First-principles data

Compound  Symmetry  Case  Method  Remark  Result
Zn₂SiO₄-III  Pnma, #62  sheared by +3% between the [001] and [010] axes  rigid-ion Morse (force field)  -  lowest optical phonon at the zone centre (negative if imaginary) 69.34 cm⁻¹
ordered Ga₀.₇₅Al₀.₂₅P₀.₇₅Sb₀.₂₅  Cm, #8  -  DFT (LDA)  -  calculated smallest direct gap 0.576 eV
ordered AlP₀.₂₅As₀.₂₅Sb₀.₅  Cm, #8  -  r2SCAN+SOC  -  volume 25.4 Å³/atom
AgInCl3Br  P1  -  evGW0@r2SCAN  -  calculated band gap 5.15 eV
GaAl₆N₃P₄  R3m, #160  -  r2SCAN+rVV10  doubtful: it includes the strain energy of another functional's geometry  formation energy -0.66 eV/atom
RuSi2  P4/mmm  -  SevenNet-l3i5 (machine-learned potential)  without LO-TO splitting  highest zone-center phonon 471 cm-1
GdScO₂  R-3m, #166  -  optB86b-vdW+U  -  volume 17.4 Å³/atom
RaMgPH  P3m1, #156  -  DFT (r2SCAN)  without LO-TO splitting  highest zone-center phonon 1038 cm-1